Calculated properties

MACE-MPA-0 (machine-learned potential) predicts that Sr6ZnAl [Fmmm] has a mean atomic volume of 41.7 Å3/atom.
PBEsol+DMFT gives TiPdCuIn [F-43m] a largest paramagnetic-state d-shell local moment at long times of 0.190 Bohr magnetons, a maximum instantaneous local moment of a d shell of 1.660 Bohr magnetons and a quasiparticle mass enhancement 1/Z of 1.190.
DFT (r2SCAN) gives Al3In3P2N3Sb [Pmm2] a mean density of states in a window of roughly ±0.4 eV centred on EF of 0.222 states/eV per atom.
PET-OMat-S (machine-learned potential) gives Ru₂CoNiAl₄ [P4mm] an elastic constant C44 of 114.2 GPa, a Poisson's ratio (Voigt–Reuss–Hill average) of 0.270, a longitudinal sound velocity vl (polycrystalline) of 6.602 km/s, a transverse elastic wave velocity in the polycrystal of 3.706 km/s and an elastic Debye temperature θD of 525.5 K.
DFT (r2SCAN) predicts that BeMg₃Se₂Te₂ [Pmm2] has an elastic Debye temperature θD of 248.6 K.
MACE-MPA-0 (machine-learned potential) predicts that Mo₂PtCo₅ [Amm2] (remark: without LO-TO splitting) has a highest phonon wavenumber at q = 0 (without LO–TO splitting) of 240 cm-1.
AM05 predicts that Cd₄S₂SeTe [P3m1] (uniaxially strained by -2% along [0001]) has an E(ε) − E(0) of 2.020 meV per atom and an axial stress under uniaxial loading (tensile positive) of -1.124 GPa.
DFT (r2SCAN) predicts that ordered Ge₀.₁₈₇₅Si₀.₈₁₂₅ [R3m] has a mean atomic volume of 20.5 Å3/atom.
hybrid DFT (HSE06) gives Pb₄CGe₃ [P3m1] a computed energy gap of 0.00 eV.
DFT (r2SCAN) gives Ti4InP3 [P63/mmc] a bulk modulus of 119 GPa.
rVV10 predicts that VSnPtSe6 [Cm] (spins ferromagnetic) has a computed energy gap of 0.00 eV.
hybrid DFT (HSE06) predicts that W₂VSe₆ [C2/m] has a computed energy gap of 0.00 eV.
DFT (r2SCAN) predicts that Ga₃InN₂As₂ [Pm] has a computed energy gap of 0.00 eV.
hybrid DFT (HSE06) gives Ba₂NiN₂ [I4/mmm] a total magnetic moment per atom of 0.40 μB/atom.
TM gives Hg₂ZnSb₂ [P3m1] (-1% isotropic strain within the (0001) plane) a computed energy gap of 0.00 eV.
mBJ predicts that Sn₂BiNbO₆ [R3] has an electron effective mass m* of 2.35 m₀.
DFT (r2SCAN) predicts that KCoF3 [P4/mmm] has a total magnetic moment per atom of 0.00 μB/atom.
hybrid DFT (HSE06) gives PbSi₆C₃ [R3m] a computed energy gap of 0.00 eV.
hybrid DFT (HSE06) predicts that NbIrSi [Pnma] (in the unit cell of ZrIrSi) has a computed energy gap of 0.00 eV.
mBEEF gives Sn2TiO4 [P42/mbc] (-1.5% uniaxial strain along [110]) an orientationally averaged effective hole mass (harmonic average) of 0.882 m₀.
r²SCAN+rVV10 gives BeCdSnO₄ [P-42₁m] (remark: doubtful: it includes the strain energy of another functional's geometry) a ΔE relative to the I-4 configuration of 129.2 meV per atom.
r²SCANh gives CsNbO₃ [P4mm] a computed energy gap of 2.88 eV.
DFT (PBEsol) predicts that Mn₃FePt₄ [P4/mmm] (remark: not the ground state) has a total magnetic moment per atom of 1.98 μB/atom.
DFT (r2SCAN) predicts that MgPtSi [Pnma] has a mean atomic volume of 16.0 Å3/atom.